DFT results

Compound, Space group, System, lab value, Method, Result
RbCaVI2Cl4, C2, spins ferromagnetic, -, HSE, largest spin moment on one atom 1.906 μB
Mg2Al2O5, P63/mmc, -, -, MACE-MPA-0 (machine-learned potential), elastic constant C44 63.16 GPa; Poisson's ratio (Hill average) 0.353; longitudinal speed of sound in a polycrystal 8.657 km/s; transverse speed of sound in a polycrystal 4.126 km/s; elastic Debye temperature 630.6 K
1T-HfTe2, -, under biaxial strain of -2.4% in the (0001) plane, "unstrained HfTe2 (1T, P-3m1): a = 3.95, c = 6.69 Å", r2SCAN+D3(BJ), lattice constant a 3.870 Å; lattice constant c 6.838 Å; density 8.120 g/cm³; mean distance to the nearest neighbour 2.859 Å; shortest distance from Hf to its first shell of neighbours 2.859 Å; longest distance from Hf to its first shell of neighbours 2.859 Å
intermetallic EuCu2Ga2, P4/nmm, -, -, HSE12, density of states within about 0.2 eV of the Fermi level 0.392 states/eV per atom; spin polarisation near the Fermi level -1.95 %; largest spin moment on one atom 6.995 μB
intermetallic V6Cr2Mo3In, Immm, 6 GPa, -, GGA-PBEsol, density of states within about 0.4 eV of the Fermi level 0.793 states/eV per atom
hafnium tungsten niobium carbide HfWNbC3, P3m1, -, -, HSE, calculated band gap 0.0 eV
cesium potassium antimonide CsK5Sb2, P3m1, -, -, r²SCAN, volume 45 Å³ per atom
potassium lanthanum hafnium oxide KLaHf2O6, Amm2, -, -, SCAN, electron effective mass 0.62 electron masses